DFT results

MgGeN2 (P3m1) by LDA (VWN) (remark: doubtful: the gap is so narrow that the bands may be inverted) => harmonic average of the effective mass of holes over crystal directions 0.385 m₀
CdAgPO4 (Cmcm), (001) in-plane biaxial strain of -0.5% by DFT (PBE) (remark: doubtful) => harmonic average of the effective mass of holes over crystal directions 1.592 m₀
Al2Ga4P3As3 (P1), uniaxial [010] strain of -2% by r2SCAN+D3(BJ)-ATM => harmonic average of the effective mass of holes over crystal directions 0.233 m₀, strain energy Es 3.729 meV/atom, axial stress under uniaxial loading (tensile positive) -2.737 GPa
TaIrO4 (P21/c) by DFT (PBE) (remark: doubtful: the gap is so narrow that the bands may be inverted) => harmonic average of the effective mass of holes over crystal directions 0.941 m₀
ordered In0.5GaAl0.5O3 (Cm), strained +1.5% in shear between [001] and [010] by DFT (PBE) => harmonic average of the effective mass of holes over crystal directions 3.402 m₀, strain energy Es 0.291 meV/atom, shear stress component 0.521 GPa
Al5C3N (P63/mmc), +2% uniaxial strain along [0001] by DFT (PBE) => harmonic average of the effective mass of holes over crystal directions 0.675 m₀, strain energy Es 3.865 meV/atom, axial stress under uniaxial loading (tensile positive) 5.356 GPa
MgCl2, two-dimensional crystal by DFT (PBEsol) => harmonic average of the effective mass of holes over crystal directions 0.988 m₀
ordered Zr0.5Hf0.5O2 (I-4m2) by DFT-LDA (remark: doubtful) => harmonic average of the effective mass of holes over crystal directions 1.108 m₀